## Sn-on-Zn substitutional defect near the amorphous Al2O3/amorphous InGaZn4O7 heterointerface, within a-Al2O3, 0.3 Å beyond interface 2, first shell of 3 O
TASK results
remark: one site in one model; the same calculation in HSE06 missed its lab check
transition level above valence band of amorphous InGaZn4O7 (+2/0): 1.17 eV

## Cl interstitial near the amorphous HfO2/amorphous InGaZn4O7 interface, 3.2 Å into the amorphous InGaZn4O7 from interface 2, bonded to 3 Hf + 1 In + 1 Zn at charge +3, bonded to 2 Zn at charge -1
HISS results
remark: one site in one model; includes a wider rearrangement of the stack; involves a charge at which the stack's own anions bond to each other; not converged with the cell's size; its depth differs with its charge; the same calculation in HSE06 missed its lab check
transition level above valence band of amorphous InGaZn4O7 (+2/+1): 1.27 eV